DFT results

1. F-43m ZnS(110) on Pmc21 AlInN2(100) [wurtzite (11-20)]: r2SCAN+rVV10 work per unit area to separate the interface into two free surfaces 0.905 J/m2, shortest interatomic distance across the interface 1.96 Å, interface dipole potential 1.16 eV
2. cubic K2O(111)/cubic ZnSe(110): r2SCAN+rVV10 with HSE06 band edges valence band offset Ev(film) − Ev(substrate) 1.89 eV, conduction band offset Ec(film) − Ec(substrate) 2.76 eV
3. Tl/AlSb(001): r²SCAN interfacial energy γ 0.504 J/m2
4. cubic LaZn(100) on tetragonal CdSnP2(100): r2SCAN+rVV10 with HSE06 band edges (remark: this method failed a lab check: a barrier's change between two metals on one substrate) ΦBn 0.332 eV, ΦBp 0.867 eV
5. cubic BaS(100)/cubic Si(110), fit 4: r2SCAN+rVV10 with HSE06 band edges valence band offset Ev(film) − Ev(substrate) -2.35 eV, conduction band offset Ec(film) − Ec(substrate) -0.396 eV
6. Fm-3m PbS(100) on P63/mmc MoTe2(0001): r2SCAN+rVV10 work per unit area to separate the interface into two free surfaces 0.402 J/m2, shortest interatomic distance across the interface 3.73 Å, interface dipole potential -0.101 eV
7. hexagonal MoS2(0001) on top of orthorhombic BeSiN2(100): r2SCAN+rVV10 work per unit area to separate the interface into two free surfaces 0.450 J/m2, shortest interatomic distance across the interface 2.86 Å, interface dipole potential -0.189 eV
8. monolayer MgBr2 stacked on monolayer antimonene: r2SCAN+rVV10 with HSE06 band edges (remark: this method failed a lab check: barrier for holes) valence band offset Ev(bottom layer) − Ev(top layer) 3.22 eV
9. In0.1875Al0.125Ga0.6875As/Al0.5Ga0.5As0.9375Sb0.0625 on GaAs(001): HSE06 with spin–orbit coupling conduction band offset Ec(second layer) − Ec(first layer) 0.408 eV, valence band offset Ev(first layer) − Ev(second layer) 0.156 eV, computed band gap Eg of the first layer 1.23 eV, computed band gap Eg of the second layer 1.79 eV
10. Ir(001) on TiO2(001) (anatase structure): r2SCAN+rVV10 (remark: this method failed a lab check: a work of adhesion's change between two substrates) reversible work per unit area to separate the interface into two free surfaces 1.76 J/m2, Wad (capped at 2γ_metal) 1.76 J/m2, wetting angle 120 degrees
11. orthorhombic Nb2C(100) on top of fcc Cu(111), fit 3: r2SCAN+rVV10 work per unit area to separate the interface into two free surfaces 3.08 J/m2, shortest interatomic distance across the interface 2.06 Å, contact potential difference Φ(film) − Φ(substrate) -1.38 eV
12. rhombohedral AlF3(01-12) on top of cubic Ca3SnO(100), fit 2: r2SCAN+rVV10 work per unit area to separate the interface into two free surfaces 1.20 J/m2, shortest interatomic distance across the interface 1.77 Å, interface dipole potential 2.68 eV
13. Fm-3m Ag(100) on Pm-3m CsPbCl3(100): r2SCAN+rVV10 with HSE06 band edges (remark: this method failed a lab check: a barrier's change between two metals on one substrate) ΦBp 1.02 eV
14. cubic BaSe(100) on top of rhombohedral Ba2PCl(10-14): r2SCAN+rVV10 work per unit area to separate the interface into two free surfaces 0.858 J/m2, shortest interatomic distance across the interface 3.22 Å, interface dipole potential 0.238 eV
15. P4/nmm LaOBr(001) on P-4m2 InGaP2(100) [zincblende (110)]: r2SCAN+rVV10 with HSE06 band edges valence band offset Ev(film) − Ev(substrate) -2.52 eV, conduction band offset Ec(film) − Ec(substrate) 0.729 eV
16. tetragonal Sn(100) on top of hexagonal CuS(0001): r2SCAN+rVV10 shortest interatomic distance across the interface 2.67 Å
17. monolayer PdS2 stacked on monolayer HfSSe: r2SCAN+rVV10 with HSE06 band edges conduction band offset Ec(top layer) − Ec(bottom layer) 0.772 eV
18. cubic Pd3Sn(100) on top of hcp Tl(10-10): r2SCAN+rVV10 work per unit area to separate the interface into two free surfaces 2.46 J/m2, shortest interatomic distance across the interface 2.74 Å, contact potential difference Φ(film) − Φ(substrate) 1.40 eV
19. tetragonal Co2B(110) on top of tetragonal Ni2B(110), fit 3: r2SCAN+rVV10 work per unit area to separate the interface into two free surfaces 6.32 J/m2, shortest interatomic distance across the interface 2.12 Å, contact potential difference Φ(film) − Φ(substrate) 0.0798 eV
20. R-3m Ge4As2Te7(0001) on P63mc CdBr2(0001) [4H polytype]: r2SCAN+rVV10 work per unit area to separate the interface into two free surfaces 0.254 J/m2, shortest interatomic distance across the interface 3.99 Å, interface dipole potential 0.0528 eV
21. Pt3V on an a-Al2O3 substrate: r²SCAN (remark: a learned potential made the glass; this method failed a lab check: effective work function on HfO₂) effective work function (EWF) 4.83 eV
22. fcc Cu(110) on hexagonal SrIn2P2(0001): r2SCAN+rVV10 with HSE06 band edges (remark: this method failed a lab check: a barrier's change between two metals on one substrate) ΦBn 0.820 eV, ΦBp 0.182 eV
23. fcc Al(111) on top of fcc Pd(111): r2SCAN+rVV10 work per unit area to separate the interface into two free surfaces 5.15 J/m2, shortest interatomic distance across the interface 2.51 Å, contact potential difference Φ(film) − Φ(substrate) -1.28 eV
24. Al(111)/fluorite-structured CaF2(111) interface: r2SCAN+rVV10 with HSE06 band edges ΦBn 2.77 eV